Simulation summary

Task: estimate the r2SCAN+rVV10 result for Tl2ThCl6 (space group I4/mmm).
Answer: volumetric mass density 4.64 g/cm^3 and crystal binding energy relative to isolated atoms 4.08 eV/atom

Q: What does r2SCAN give for BeU4Si3 (space group Pmm2)?
A: The volumetric mass density is 12.08 g/cm^3, the crystal binding energy relative to isolated atoms is 5.25 eV/atom and the density of states at the Fermi energy is 0.75 per eV per atom.

Q: What does DD-r2SCANH with spin-orbit coupling give for ScCuTl2Br6 (space group Fm-3m)?
A: The calculated VBM–CBM gap is 3.62 eV.

Task: estimate the r2SCAN+U result for CoMgF6 (space group R-3).
Answer: magnetic moment per atom 0.00 μ_B/atom

Task: estimate the PBE result for NbCsF6 (space group Fm-3m).
Answer: volumetric mass density 2.30 g/cm^3, energy relative to the most stable decomposition products 3 meV/atom and crystal binding energy relative to isolated atoms 5.03 eV/atom

Q: What does r2SCAN+rVV10 give for CdRb4Cl6 (space group R-3c)?
A: The magnetic moment per atom is 0.00 μ_B/atom.

Task: estimate the r2SCAN result for YPb2 (space group Cmcm).
Answer: volumetric mass density 9.77 g/cm^3, energy relative to the most stable decomposition products -11 meV/atom, crystal binding energy relative to isolated atoms 3.76 eV/atom and density of states at the Fermi energy 0.45 per eV per atom

Q: What does HSE06 give for Sb2OS2 (space group Pmmn)?
A: The calculated VBM–CBM gap is 1.15 eV.

Q: What does HSEsol give for K2CuAuCl6 (space group C2/m)?
A: The calculated VBM–CBM gap is 1.45 eV.

Task: estimate the r2SCAN+rVV10 result for FeCrO4H2 (space group Pm).
Answer: cell volume per atom 8.9 Å3/atom

Task: estimate the PBEsol+DMFT at 600 K, paramagnetic result for Mn2Pr2O3Se2 (space group I4/mmm) (remark: 4f moments left out; 4f levels left out).
Answer: largest DMFT instantaneous local moment m_inst along the spin quantisation axis 4.78 Bohr magnetons, max. long-lived local moment mz (DMFT, PM phase) 4.8 Bohr magnetons and PM-phase electronic gap within DMFT 3.1 eV

Task: estimate the r2SCAN+D4 result for Bi2Ge2Po2Te3 (space group P3m1).
Answer: calculated minimum vertical gap of the isolated monolayer minus its band gap 0.07 eV, monolayer ionization potential 4.90 eV, vacuum level difference across the freestanding monolayer 0.43 eV, calculated band gap increase from bulk to freestanding monolayer 0.34 eV and isolated-layer net areal moment density m/A 0 μB per nm²

Q: What does r2SCAN give for MnMgSrSb2 (space group C2)?
A: The magnetic moment per atom is 0.00 μ_B/atom.

Q: What does HSE06 give for ZrPbO3 (space group Pnma)?
A: The calculated VBM–CBM gap is 3.16 eV.

Q: What does r2SCAN+rVV10 give for HgSrCl4 (space group I4_1/a)?
A: The magnetic moment per atom is 0.00 μ_B/atom.

Q: What does r2SCAN give for Li7In3O8 (space group P-3m1)?
A: The volumetric mass density is 4.79 g/cm^3, the energy relative to the most stable decomposition products is 68 meV/atom and the crystal binding energy relative to isolated atoms is 4.17 eV/atom.

Q: What does r2SCAN give for IrNaP (space group P4/nmm)?
A: The calculated VBM–CBM gap is 0.00 eV.

Q: What does vdW-DF-cx give for TiS3 (space group P2_1/m)?
A: The magnetic moment per atom is 0.00 μ_B/atom.

Q: What does r2SCAN+rVV10 give for NiTa4Se (space group P4/nmm) (no spin)?
A: The cell volume per atom is 17.2 Å3/atom.

Task: estimate the r2SCAN+rVV10 result for Hg2Gd (space group P6/mmm).
Answer: E_f -0.53 eV/atom

Task: estimate the HSE06 result for MgBe2F6 (space group C2).
Answer: cell volume per atom 17.4 Å3/atom

Task: estimate the r2SCAN+rVV10 result for Cr2La2O5N (space group P1).
Answer: max. atomic moment 2.28 Bohr magnetons, net magnetization 0.20 T and FM stabilisation energy against the most favourable competing order -54 meV per magnetic atom

Q: What does PBE give for Mg2LiIO6 (space group R3)?
A: The volumetric mass density is 4.11 g/cm^3 and the crystal binding energy relative to isolated atoms is 4.06 eV/atom.

Q: What does HSE06 give for NaLiLu2O4 (space group Pmma)?
A: The calculated VBM–CBM gap is 5.82 eV.

Q: What does HSE06 give for VNaO2F2 (space group I4_1md)?
A: The calculated VBM–CBM gap is 3.20 eV.

Task: estimate the PBE result for KGa3 (space group I-4m2).
Answer: calculated Eg (direct) 0.32 eV

Q: What does r2SCAN+rVV10 give for CuLuSrS3 (space group Cmcm)?
A: The calculated VBM–CBM gap is 1.50 eV.

Task: estimate the r2SCAN result for ilmenite-type SnCaO3.
Answer: volumetric mass density 5.14 g/cm^3, energy relative to the most stable decomposition products 13 meV/atom and crystal binding energy relative to isolated atoms 5.26 eV/atom
In experiments on SnCaO3 (perovskite type, Pnma), the density is 5.572 g/cm³ (X-ray cell volume).

Task: estimate the rev-vdW-DF2 result for rhombohedral AlBiO3 (space group R3c).
Answer: E_f -2.26 eV/atom

Task: estimate the r2SCAN+rVV10 result for MnCuLa2O6 (space group P-1).
Answer: cell volume per atom 11.6 Å3/atom

Task: estimate the r2SCAN+U result for NiScAsO6 (space group P312).
Answer: calculated Eg (direct) 1.79 eV

Q: What does LDA give for SnGaIrEu (space group C2/m)?
A: The calculated VBM–CBM gap is 0.00 eV.